Calculated properties

crystal  symmetry  system  theory  remark  principal ²⁷Al hyperfine value (smallest in size) [MHz]  principal ²⁷Al hyperfine value (middle in size) [MHz]  principal ²⁷Al hyperfine value (largest in size) [MHz]
wurtzite AlN  P63mc  Li on Al's site next to Sc on Al's site, charge +1, spin 3/2, about Cs symmetry, nucleus: Al with 4 N at 1.85 to 1.91 Å, 1.91 Å from the atom with the most spin, mean of 2 alike  HSE06  the isotropic part lacks core polarization  -7.93  -9.14  -9.33